Computed values

Calculations on a two-dimensional structure of Re₂S₂SeTe with r2SCAN (remark: doubtful) yield a WF of 4.76 eV. Calculations on a two-dimensional structure of AgSbGa₂S₅ with PBEsol (remark: doubtful) yield a WF of 3.98 eV. Calculations on a two-dimensional structure of MoTe₂ (molybdenum(IV) telluride) (biaxial in-plane strain ε = +0.8%) with PBEsol yield a WF of 4.55 eV. Calculations on a two-dimensional structure of TiSSe (in-plane uniaxial ε = +4%, ⊥ shortest lattice translation) with PBEsol yield a WF of 5.45 eV. With PBEsol, we obtain for a sheet of PuBr3 (remark: doubtful) a WF of 5.41 eV. With PBEsol, we obtain for a two-dimensional structure of MoNbS₄ a WF of 6.06 eV. Calculations on a sheet of ZrSnSSe3 with LDA (remark: doubtful) yield a WF of 5.99 eV. Calculations on a sheet of CrBiS4 with PBEsol yield a WF of 6.18 eV. Calculations on a sheet of Ti2MoS6 with r2SCAN yield a WF of 6.08 eV. With HSE06+D3(BJ), we obtain for a two-dimensional structure of ZnIn₂O₄ (zinc indate) (remark: doubtful: this k-mesh is coarse for a metal) a WF of 6.95 eV. With LDA, we obtain for a sheet of FeCoPI (+1% biaxial strain in its plane) (remark: doubtful) a WF of 3.26 eV. With PBEsol, we obtain for a two-dimensional structure of Si₅P (using the As₅P cell parameters) (remark: doubtful) a WF of 4.47 eV. Calculations on a two-dimensional structure of MoReS₄ with r2SCAN yield a WF of 4.53 eV. With HSE06, we obtain for a two-dimensional structure of WNI a WF of 3.37 eV. Calculations on a two-dimensional structure of ReMoSe₄ with r2SCAN yield a WF of 4.42 eV. With HSE06, we obtain for a sheet of TaWS2Se2 (remark: doubtful) a WF of 5.93 eV. Calculations on a sheet of TiCl3 (+4% uniaxial strain along a shortest lattice vector) with PBEsol yield a WF of 5.08 eV. With LDA, we obtain for a two-dimensional structure of Sn₃MoSe₈ (remark: not the ground state) a WF of 5.54 eV. With PBEsol, we obtain for a sheet of ZrReS4 (on the lattice of MoReS4) a WF of 5.75 eV. Calculations on a two-dimensional structure of ZrSiTe (zirconium silicon telluride) with LDA (remark: doubtful) yield a WF of 4.95 eV. With AM05, we obtain for a two-dimensional structure of TaZrHfS₆ (biaxial in-plane strain ε = +1.2%) (remark: doubtful) a WF of 5.29 eV. Calculations on a sheet of Nb2S3Te (-0.8% uniaxial strain along a shortest lattice vector) with r2SCAN (remark: doubtful) yield a WF of 5.93 eV. Calculations on a two-dimensional structure of GeSeTe (biaxial in-plane strain ε = +1%) with SOGGA (remark: doubtful) yield a WF of 5.06 eV. Calculations on a two-dimensional structure of ordered ZrSe₀.₇₅Te₁.₂₅ with PBEsol (remark: doubtful) yield a WF of 4.91 eV. Calculations on a two-dimensional structure of SnSeTe (biaxial in-plane strain ε = +3%) with rev-vdW-DF2 yield a WF of 5.80 eV. Calculations on a sheet of TiSn3Se8 with LDA yield a WF of 5.79 eV.